## Zr8Co2NiPd in P422
PET-OMat-S (machine-learned potential) results
formation energy: -0.32 eV per atom